Calculated properties

* Zn6Sr2Ge3 (P-62m): r²SCAN unsigned quadrupole coupling constant (QCC) of Ge 21.9 MHz, highest NQR transition frequency for Ge 3.64 MHz
* Ce2SiCl2 (R-3m): r²SCAN+rVV10 electron DOS effective mass 1.5 mₑ, effective conduction band density of states (300 K) 4.4e+19 cm^-3, spacing of the two lowest conduction bands in the spin channel of the CBM 0.00 eV, valence-band hole effective mass 41 mₑ, density of states effective mass of holes 31 mₑ, NV (300 K) 4.3e+21 cm^-3
* InCuK2Cl6 (Fm-3m): r²SCAN+rVV10 electron effective mass m* 0.28 mₑ
* Zr7N8 (P-1): r²SCAN fraction of daylight transmitted by a 10-nm-thick film 73 %, width of the energy range where the principal components of Re ε differ in sign 0.00 eV, ⟨ε2^inter⟩ (800–2500 nm) 20